Simulation summary

According to DFT (r2SCAN), the (011) surface of Ni2GeSi (space group Pmc21) (ending in Ge over Ge and 2 Ni) has a vacuum work function of 4.92 eV.